Computed values

compound; theory; remark; Schottky barrier to the conduction band [eV]; Schottky barrier to the valence band [eV]; experimental value
orthorhombic AuSn₄(110)/scheelite-type zirconium germanate (112); r2SCAN+rVV10 with HSE06 band edges; this method failed a lab check: a barrier's change between two metals on one substrate; 2.10; 3.72; -
single-layer molybdenum diselenide in contact with iridium(110); r2SCAN+rVV10 with HSE06 band edges; this method failed a lab check: a barrier's change between two contacts, against spectra; 0.894; 0.911; -
cubic YPd₃(100)/zircon-type hafnium silicate (110); r2SCAN+rVV10 with HSE06 band edges; this method failed a lab check: a barrier's change between two metals on one substrate; 2.00; 5.29; -
hexagonal AuSn(101̄1)/tetragonal Sr₄P₂O(001); r2SCAN+rVV10 with HSE06 band edges; this method failed a lab check: a barrier's change between two metals on one substrate; 0.764; 1.14; -
ScAs on BeTe(001); r2SCAN with HSE06 band edges; "this method failed a lab check: a barrier's change between two contacts on one III–V crystal; this method failed a lab check: a barrier's change between two nitrides or other such compounds on Si or Ge"; 1.69; 0.722; -
Pnma IrSi(101) on Fm-3m CaO(100); r2SCAN+rVV10 with HSE06 band edges; this method failed a lab check: a barrier's change between two metals on one substrate; 1.96; 3.35; -
fcc gold(111)/c-BN(110); r2SCAN+rVV10 with HSE06 band edges; this method failed a lab check: a barrier's change between two metals on one substrate; 2.21; 3.58; Au on BN: Schottky barrier for holes 3.1 eV (300 K)
orthorhombic scandium monogermanide (001)/monoclinic Al₂Ge₂O₇(100); r2SCAN+rVV10 with HSE06 band edges; this method failed a lab check: a barrier's change between two metals on one substrate; 1.08; 4.57; -